orthorhombic TiSSe (space group Pmn2<sub>1</sub>, #31) was studied in rVV10, where its formation energy equals -1.26 eV per atom.
Experiment gives CaH2 (Pnma) a formation enthalpy of -183 kJ/mol. Within PBEsol+D3, Ni2In-type CaH<sub>2</sub> (relaxed from P63/mmc) is found to have a formation energy of -0.73 eV per atom.
In the lab, ReSi (P213) shows a formation enthalpy of -52.7 kJ/mol (298 K). FeSi-type ReSi was studied in PET-OMat-S (machine-learned potential), where its formation energy equals -0.27 eV per atom.
orthorhombic La<sub>2</sub>CuZn (space group Pmm2, #25) was studied in DFT-HSE06 (remark: doubtful: it includes the strain energy of another functional's geometry), where its formation energy equals -0.19 eV per atom.
trigonal NaPbIrH<sub>6</sub> (space group P3m1, #156) was studied in PET-MAD-S 1.6 (machine-learned potential), where its formation energy equals -0.15 eV per atom.
rhombohedral Cd<sub>3</sub>ZnS<sub>2</sub>Se<sub>2</sub> (space group R3m, #160) was studied in MS-PBEl, where its formation energy equals -0.60 eV per atom.
hexagonal CsNaS (space group P-6m2, #187) was studied in vdW-DF3-opt1, where its formation energy equals -1.16 eV per atom.
Mg2Zn2SSe3 (space group R3m) was studied in DFT-r2SCAN, where its formation energy equals -1.16 eV per atom.
rhombohedral Y<sub>2</sub>SH<sub>4</sub> (space group R-3m, #166) was studied in DFT-r2SCAN, where its formation energy equals -1.20 eV per atom.
trigonal BaCa<sub>2</sub>MgSi<sub>2</sub>O<sub>8</sub> (space group P-3, #147) was studied in SevenNet-l3i5 (machine-learned potential), where its formation energy equals -2.99 eV per atom.
cubic RhPtAs (space group F-43m, #216) was studied in RPA@r2SCAN (remark: doubtful: it includes the strain energy of another functional's geometry), where its formation energy equals -0.28 eV per atom.
Within DFT-HSE06, rhombohedral CsRbK<sub>2</sub>BeAs<sub>2</sub> (space group R3m, #160) is found to have a formation energy of -0.46 eV per atom.
LaInS2 (space group P63/mmc) was studied in DFT-HSE06, where its formation energy equals -1.57 eV per atom.
Within DFT-HSE06, rhombohedral Y<sub>2</sub>Rh<sub>3</sub>Cu (space group R-3m, #166) (remark: doubtful: it includes the strain energy of another functional's geometry) is found to have a formation energy of -0.73 eV per atom.
Within optB88-vdW, rhombohedral NaZnSH (space group R-3m, #166) is found to have a formation energy of -0.75 eV per atom.
tetragonal CsRbCa<sub>2</sub>As<sub>2</sub> (space group P4mm, #99) was studied in DFT-PBEsol, where its formation energy equals -0.86 eV per atom.
monoclinic BaCaNi (space group P2<sub>1</sub>/m, #11) was studied in DFT (LDA), where its formation energy equals -0.08 eV per atom.
Within optB88-vdW, tetragonal Au<sub>2</sub>CuSiTe<sub>4</sub> (space group I-4, #82) is found to have a formation energy of -0.03 eV per atom.
orthorhombic Ti<sub>2</sub>InAl<sub>3</sub> (space group Cmmm, #65) was studied in MS-B86bl (remark: doubtful: it includes the strain energy of another functional's geometry), where its formation energy equals -0.33 eV per atom.
orthorhombic Nb<sub>3</sub>W<sub>3</sub>Mo<sub>3</sub>Mn<sub>2</sub>Fe (space group Imm2, #44) was studied in rVV10 (remark: doubtful: it includes the strain energy of another functional's geometry), where its formation energy equals -0.01 eV per atom.
Within r2SCAN+rVV10, tetragonal Y<sub>4</sub>Ru<sub>3</sub>In (space group P4/mmm, #123) (remark: doubtful: it includes the strain energy of another functional's geometry) is found to have a formation energy of -0.39 eV per atom.
Within DFT-PBEsol, triclinic In<sub>5</sub>GaP<sub>4</sub>As<sub>2</sub> (space group P1, #1) is found to have a formation energy of -0.22 eV per atom.
Within RPA@r2SCAN, tetragonal Li<sub>2</sub>BaTiO<sub>4</sub> (space group I-42m, #121) is found to have a formation energy of -2.84 eV per atom.
Y2B (space group R-3m) was studied in DFT-r2SCAN, where its formation energy equals -0.03 eV per atom.